Calculated properties

| crystal | space group | system | functional | distance between Au and its nearest neighbor As in the 0 charge state [Å] | Au off-site displacement, q = 0 [Å] | distance between Au and its nearest neighbor As in the -1 charge state [Å] | Au off-site displacement, q = -1 [Å] | distance between Au and its nearest neighbor As in the -2 charge state [Å] | Au off-site displacement, q = -2 [Å] |
|---|---|---|---|---|---|---|---|---|---|
| Al$_{8}$SbAs$_{7}$ | F-43m | Au$_\text{Al}$ center, ordered alloy, 16e Wyckoff site, mixed As3Sb1 coordination shell, average bond length 2.49 Å | DFT (r2SCAN) | 2.49 | 0.19 | 2.52 | 0.19 | 2.50 | 0.45 |